Calculated properties

* Ga3B4N6As [R3m], same cell size and shape as Al3B4N6As: DFT-PBEsol DOS within ~0.4 eV of EF 0.048 states/eV per atom
* Ti2ZrMoTe8 [P2/m]: mBEEF DOS within ~0.4 eV of EF 0.392 states/eV per atom, spin polarisation in the vicinity of the Fermi level 29.51 %, largest atomic spin magnetic moment 2.045 μB
* HfZr2N3 [P21/m]: rev-vdW-DF2 DOS within ~0.4 eV of EF 0.309 states/eV per atom
* Nb3Si4C7 [R3m]: SOGGA DOS within ~0.4 eV of EF 0.368 states/eV per atom
* In5BP6 [C2/m], pressure: 15 GPa: DFT-r2SCAN DOS within ~0.4 eV of EF 0.297 states/eV per atom
* NbSe2 (niobium diselenide) [P63/mmc]: rev-vdW-DF2 DOS within ~0.4 eV of EF 0.619 states/eV per atom
* Pd-Sn-Bi compound Pd8Sn2Bi [C2/m], uniaxially strained by +0.8% along [100]: DFT-PBEsol DOS within ~0.4 eV of EF 0.472 states/eV per atom, E_strain 0.240 meV atom⁻¹, stress along the uniaxial loading direction (positive for tension) 0.646 GPa
* Ga3Se3S [R-3m]: SCAN DOS within ~0.4 eV of EF 0.264 states/eV per atom